Calculated properties

oxygen vacancy with incorporated sulfur near the interface between amorphous Al2O3 and the amorphous In3GaZn2O8 beneath it (0.4 angstroms inside the Al2O3 (amorphous) from interface 1) was studied in hybrid DFT (HSE06) (remark: one site in one model; a metastable level; the passivant doesn't stay bonded at the defect; includes a wider rearrangement of the stack; its depth differs with its charge; this method missed its lab check), where its thermodynamic transition level ε(+6/+5) relative to the valence band maximum of amorphous In3GaZn2O8 equals 1.53 eV.